First-principles data

crystal, space group, system, functional, remark, result
W3SiC4, P-43m, -, PBE+SOC, -, density of states within about 0.2 eV of the Fermi level 0.482 states/eV per atom
ZnY6Ag, P-6m2, with the lattice vectors of MgY6Ag, DFT (r2SCAN), -, density of states within about 0.2 eV of the Fermi level 1.000 states/eV per atom
RuIrSi4, R-3m, -, vdW-DF-cx, doubtful: it relaxed to a cell whose proportions differ from the given one's by over 8%, density of states within about 0.2 eV of the Fermi level 0.412 states/eV per atom
Ag6GaSn, Pmm2, +3% biaxial strain in the (001) plane, DFT (PBEsol), -, "density of states within about 0.2 eV of the Fermi level 0.288 states/eV per atom; mean in-plane stress, positive in tension 3.490 GPa"
SnZrS2, R-3m, under 0.5 GPa, LDA (VWN), -, density of states within about 0.2 eV of the Fermi level 0.565 states/eV per atom; mean Fermi velocity 5.439 10⁵ m/s
TiCo, R-3m, -, DFT (PBEsol), -, density of states within about 0.2 eV of the Fermi level 1.021 states/eV per atom; mean Fermi velocity 3.747 10⁵ m/s; energy relative to the P-6m2 structure -52.59 meV/atom
SiAl2, P-3m1, -, DFT (PBEsol), -, density of states within about 0.2 eV of the Fermi level 0.396 states/eV per atom; mean Fermi velocity 13.27 10⁵ m/s
B2 RuAl, -, -1.2% [001] uniaxial strain, DFT (r2SCAN), -, density of states within about 0.2 eV of the Fermi level 0.764 states/eV per atom; mean Fermi velocity 5.723 10⁵ m/s
LiRuGa2, Fm-3m, -, DFT (PBE), -, density of states within about 0.2 eV of the Fermi level 0.427 states/eV per atom; mean Fermi velocity 7.010 10⁵ m/s
MoN, P63/mmc, "+1.6% equibiaxial strain in (0001), other strain components zero", DFT (r2SCAN), -, "density of states within about 0.2 eV of the Fermi level 0.382 states/eV per atom; energy relative to the unstrained cell 12.91 meV/atom; mean in-plane stress, positive in tension 12.54 GPa"
GeSiC, P3m1, -, DFT (PBE), -, density of states within about 0.2 eV of the Fermi level 0.177 states/eV per atom
ZrPtSSe3, P3m1, -, DFT (r2SCAN), -, density of states within about 0.2 eV of the Fermi level 0.098 states/eV per atom